First-principles data

crystal, symmetry, system, functional, remark, result
MoSeTe, "Pnnm, orthorhombic", "2D sheet, 1-layer", rVV10, -, formation energy -0.28 eV per atom
GaO, "Immm, orthorhombic", "(010)-oriented surface, t_film = 9.9 Å", DFT (PBEsol), -, CBM depth below vacuum 3.40 eV
ordered Mg₁.₅Zn₀.₅SnO₃, "Pm, monoclinic", "point defect V(O)× (next to 4 Mg), 24-atom simulation cell, with respect to the elemental phases", HSE06+D3(BJ), doubtful: it includes the strain energy of another functional's geometry, defect formation energy 5.79 eV
VPtGa, "I4mm, tetragonal", "(110)-oriented surface, t_film = 7.8 Å", DFT (r2SCAN), -, surface energy γ 1.86 J/m²
Mg₈Ag₂In, "Imm2, orthorhombic", "(010)-oriented surface, t_film = 14.2 Å", v2-sregTM, doubtful, DOS within ~0.2 eV of EF 0.452 states/eV per atom
Rb2TeSe2, Cmc21, -, PBEsol+D3(BJ), -, calculated E_gap 0.76 eV
Y₃ScIr₄, "P4/mmm, tetragonal", "(110)-oriented surface, t_film = 9.3 Å", DFT (r2SCAN), -, work function φ 3.75 eV
LaIr₂B₂C, "I4/mmm, tetragonal", "(100)-oriented surface, t_film = 5.8 Å", hybrid DFT (HSE06), doubtful, work function φ 4.11 eV
NbPt₂Pd₆, "C2/m, monoclinic", -, r²SCAN+SOC, -, DOS within ~0.2 eV of EF 0.798 states/eV per atom
Sn₃Te₂S₂, "C2/m, monoclinic", -, rev-vdW-DF2, -, frequency of the lowest Γ-point optical mode (negative values denote imaginary frequencies) 37.66 1/cm
CsHg2GaSe4, -, "(001) film, about 9 Å thick (on the ordered crystal's own axes), with Cd for the outermost Hg", hybrid DFT (HSE06), -, CBM depth below vacuum 3.53 eV
Cr2Pd2C, -, "(10-11) film, about 7 Å thick (on the ordered crystal's own axes)", DFT (PBEsol), doubtful, unit-cell parameter a 2.775 angstrom; unit cell dimension b 17.31 angstrom; mean nearest-neighbour distance 2.198 angstrom; thickness between the outermost atoms 6.108 angstrom
Ti₆PdAu, "Pm3̄, cubic", "point defect V(Ti)×, 32-atom simulation cell, with respect to the elemental phases", OFR2, doubtful: it includes the strain energy of another functional's geometry, defect formation energy 2.47 eV
B2 MnPd, "Pm3̄m, cubic", "point defect Ag(Pd), 1 out of 16", DFT (PBEsol), -, DOS within ~0.4 eV of EF 0.671 states/eV per atom; total magnetization of the cell 0.000 μ_B
ScPdCu₂Ni₂, "Imm2, orthorhombic", -, DFT (r2SCAN), -, mean Cu–neighbor distance (6 nearest neighbors) 2.397 angstrom
Pd₅Au₄Bi, "P4/mmm, tetragonal", -, DFT (PBEsol), -, formation energy -0.11 eV per atom